the gas-phase dissociative ionization e⁻ + Zn(OtBu) → Zn⁺ + OtBu + 2 e⁻ was studied in PBE0-D3(BJ)//ωB97X-D3(BJ) (remark: not checked against measurements), where its reaction threshold energy from thermochemistry at 0 K equals 10.52 eV. the gas-phase reaction e + IrS2 → IrS + S⁺ + 2e was studied in r2SCAN-D4//ωB97X-D3(BJ) (remark: not checked against measurements), where its reaction threshold energy from thermochemistry at 0 K equals 14.80 eV. Within r2SCAN-D4//ωB97X-D3(BJ), the gas-phase ion-pair formation e⁻ + SnMe2F2 → SnMeF2⁻ + CH3⁺ + e⁻ (remark: not checked against measurements) is found to have a reaction threshold energy from thermochemistry at 0 K of 10.07 eV. Within PBE0-D3(BJ)//ωB97X-D3(BJ), the gas-phase dissociative ionization e⁻ + SiEtCl3 → SiEtCl2 + Cl⁺ + 2 e⁻ (remark: not checked against measurements) is found to have a reaction threshold energy from thermochemistry at 0 K of 17.66 eV. Within B2GP-PLYP-D3(BJ)//ωB97X-D3(BJ), the gas-phase dissociative electron attachment e⁻ + SiMe(OSiH3) → Si(OSiH3)⁻ + CH3 (remark: not checked against measurements) is found to have a reaction threshold energy from thermochemistry at 0 K of 2.39 eV. the gas-phase ion-pair formation e⁻ + Al(CH2SiMe3)Cl2 → AlCl2⁻ + CH2SiMe3⁺ (rearranged) + e⁻ was studied in ωB97M-V//ωB97X-D3(BJ) (remark: not checked against measurements), where its reaction threshold energy from thermochemistry at 0 K equals 7.68 eV. the gas-phase ion-pair formation e⁻ + 1-C6H12 → CH2CHCH2CH2CH2⁺ (rearranged) + CH3⁻ + e⁻ (parent molecule: 1-hexene) was studied in B2GP-PLYP-D3(BJ)//ωB97X-D3(BJ) (remark: not checked against measurements), where its reaction threshold energy from thermochemistry at 0 K equals 10.47 eV. Within PBE0-D3(BJ)//ωB97X-D3(BJ), the gas-phase dissociative electron attachment e⁻ + SiHClI2 → SiHI2 + Cl⁻ (remark: not checked against measurements) is found to have a reaction threshold energy from thermochemistry at 0 K of 0.84 eV. Within r2SCAN-D4//ωB97X-D3(BJ), the gas-phase dissociative electron attachment e⁻ + Rh(acac)(chd) → Rh(chd) + acac⁻ (acac: acetylacetonato, chd: 1,3-cyclohexadiene) (remark: not checked against measurements) is found to have a reaction threshold energy from thermochemistry at 0 K of 1.99 eV. Within B2GP-PLYP-D3(BJ)//ωB97X-D3(BJ), electron-impact ion-pair formation from gas-phase CoClBr giving CoCl⁺ and Br⁻ (remark: not checked against measurements) is found to have a reaction threshold energy from thermochemistry at 0 K of 9.06 eV. Within B2GP-PLYP-D3(BJ)//ωB97X-D3(BJ), the gas-phase ion-pair formation e⁻ + BMe2(NSi2H6) → BMe(NSi2H6)⁺ + CH3⁻ + e⁻ (remark: not checked against measurements) is found to have a reaction threshold energy from thermochemistry at 0 K of 9.66 eV. the gas-phase dissociative electron attachment e⁻ + ZnHI → ZnH⁻ + I was studied in PBE0-D3(BJ)//ωB97X-D3(BJ) (remark: not checked against measurements), where its reaction threshold energy from thermochemistry at 0 K equals 2.63 eV. Within B2GP-PLYP-D3(BJ)//ωB97X-D3(BJ), the dissociation of an isolated MoOCl2 molecule into MoCl2 and O⁻ upon capture of a free electron (remark: not checked against measurements) is found to have a reaction threshold energy from thermochemistry at 0 K of 5.52 eV. the dissociation of an isolated ReF2 molecule into ReF and F⁻ upon capture of a free electron was studied in ωB97M-V//ωB97X-D3(BJ) (remark: not checked against measurements; a ground state's spin is unsure), where its reaction threshold energy from thermochemistry at 0 K equals 1.78 eV. the gas-phase dissociative ionization e⁻ + SnH2(SiH3) → SnH2 + SiH3⁺ + 2 e⁻ was studied in PBE0-D3(BJ)//ωB97X-D3(BJ) (remark: not checked against measurements), where its reaction threshold energy from thermochemistry at 0 K equals 10.02 eV. Within PBE0-D3(BJ)//ωB97X-D3(BJ), electron-impact ion-pair formation from gas-phase SiFBr2I giving SiFBrI⁺ and Br⁻ (remark: not checked against measurements) is found to have a reaction threshold energy from thermochemistry at 0 K of 8.33 eV. Within PBE0-D3(BJ)//ωB97X-D3(BJ), the gas-phase reaction e + HfF2Cl2 → HfF2Cl + Cl⁺ + 2e (remark: not checked against measurements) is found to have a reaction threshold energy from thermochemistry at 0 K of 18.19 eV. Within PBE0-D3(BJ)//ωB97X-D3(BJ), the gas-phase dissociative electron attachment e⁻ + SiHEt → SiEt + H⁻ (remark: not checked against measurements) is found to have a reaction threshold energy from thermochemistry at 0 K of 2.50 eV. e + GaClBr → Cl + GaBr+ + 2e (dissociative ionization, gas phase) was studied in ωB97M-V//ωB97X-D3(BJ) (remark: not checked against measurements), where its reaction threshold energy from thermochemistry at 0 K equals 11.63 eV. the gas-phase dissociative electron attachment e⁻ + GeH2(thf) → GeH(thf) + H⁻ (thf: tetrahydrofuran) was studied in PBE0-D3(BJ)//ωB97X-D3(BJ) (remark: not checked against measurements), where its reaction threshold energy from thermochemistry at 0 K equals 2.31 eV. Within ωB97M-V//ωB97X-D3(BJ), the dissociation of an isolated WSF molecule into WF and S⁻ upon capture of a free electron (remark: not checked against measurements) is found to have a reaction threshold energy from thermochemistry at 0 K of 3.46 eV. Within PBE0-D3(BJ)//ωB97X-D3(BJ), the gas-phase dissociative ionization e⁻ + SiH3(OiPr) → SiH2(OiPr)⁺ + H + 2 e⁻ (remark: not checked against measurements) is found to have a reaction threshold energy from thermochemistry at 0 K of 10.57 eV. the gas-phase dissociative electron attachment e⁻ + Mo(acac)2 → Mo(acac)⁻ + acac (acac: acetylacetonato) was studied in PBE0-D3(BJ)//ωB97X-D3(BJ) (remark: not checked against measurements; a ground state's spin is unsure), where its reaction threshold energy from thermochemistry at 0 K equals 4.56 eV. Within PBE0-D3(BJ)//ωB97X-D3(BJ), the gas-phase dissociative ionization e⁻ + AlCl(OSiH3) → AlCl + SiH3O⁺ (rearranged) + 2 e⁻ (remark: not checked against measurements) is found to have a reaction threshold energy from thermochemistry at 0 K of 9.93 eV. Within r2SCAN-D4//ωB97X-D3(BJ), electron-impact ion-pair formation from gas-phase SiHFBrI giving SiHFI⁺ and Br⁻ (remark: not checked against measurements) is found to have a reaction threshold energy from thermochemistry at 0 K of 8.45 eV. Within r2SCAN-D4//ωB97X-D3(BJ), the gas-phase dissociative electron attachment e⁻ + RhMeF2 → RhMeF + F⁻ (remark: not checked against measurements) is found to have a reaction threshold energy from thermochemistry at 0 K of 1.14 eV. the gas-phase dissociative electron attachment e⁻ + MoMeCl2 → MoMeCl + Cl⁻ was studied in CCSD(T)//ωB97X-D3(BJ) (remark: not checked against measurements), where its reaction threshold energy from thermochemistry at 0 K equals 0.54 eV. Within CCSD(T)//ωB97X-D3(BJ), the gas-phase dissociative ionization e⁻ + Si(nPr)F2 → Si(nPr)F + F⁺ + 2 e⁻ (remark: not checked against measurements) is found to have a reaction threshold energy from thermochemistry at 0 K of 22.50 eV. Within CCSD(T)//ωB97X-D3(BJ), the gas-phase dissociative electron attachment e⁻ + C2H3F → CHF=CH⁻ + H (parent molecule: fluoroethylene) (remark: not checked against measurements) is found to have a reaction threshold energy from thermochemistry at 0 K of 3.35 eV. Within CCSD(T)//ωB97X-D3(BJ), the gas-phase dissociative ionization e⁻ + Sb(vinyl)Cl2 → SbCl2 + C2H3⁺ + 2 e⁻ (remark: not checked against measurements) is found to have a reaction threshold energy from thermochemistry at 0 K of 11.46 eV. the gas-phase dissociative ionization e⁻ + TaF5(NHMe2) → TaF4(NHMe2) + F⁺ + 2 e⁻ was studied in r2SCAN-D4//ωB97X-D3(BJ) (remark: not checked against measurements), where its reaction threshold energy from thermochemistry at 0 K equals 23.93 eV. Within PBE0-D3(BJ)//ωB97X-D3(BJ), the gas-phase dissociative electron attachment e⁻ + ReO(NH2) → ReO⁻ + NH2 (remark: not checked against measurements) is found to have a reaction threshold energy from thermochemistry at 0 K of 2.67 eV.